MnSbO4 (P2/c, no. 13) by DFT-HSE06 => formation energy -1.59 eV/atom